Calculated properties

Task: estimate the rVV10 result for the (0001) facet of Ir₃Pt (#194) (9.0 Å film) (remark: doubtful).
Answer: density of states within about 0.2 eV of the Fermi energy 1.650 states/eV per atom